Computed values

* alpha-Al<sub>2</sub>O<sub>3</sub>, Y at the Al position paired with Zn at the Al position, charge 0, spin 1/2, about C1 symmetry, nucleus: Al with 6 O at 1.85 to 1.96 Å, 1.92 Å from the atom with the most spin: HSE06 (remark: the isotropic part lacks core polarization) principal ²⁷Al hyperfine value (smallest in size) -13.9 MHz, principal ²⁷Al hyperfine value (middle in size) -17.9 MHz, principal ²⁷Al hyperfine value (largest in size) -18.0 MHz
* 2H-AlN, B at the Al position paired with Ca at the Al position, charge +1, spin 1, about C1 symmetry, nucleus: Al with 4 N at 1.83 to 1.91 Å, 1.91 Å from the atom with the most spin: HSE06 (remark: the isotropic part lacks core polarization) principal ²⁷Al hyperfine value (smallest in size) -11.4 MHz, principal ²⁷Al hyperfine value (middle in size) -13.3 MHz, principal ²⁷Al hyperfine value (largest in size) -13.9 MHz